Calculated properties

## BGaIn2P4 [P-4m2], 3 + 3 superlattice
PET-MAD-S 1.6 (machine-learned potential) results
volume: 20.3 Å³ per atom

## Fe2NiPt [P4/mmm], 3 + 3 superlattice
LDA (VWN) results
magnetic moment: 1.61 Bohr magnetons per atom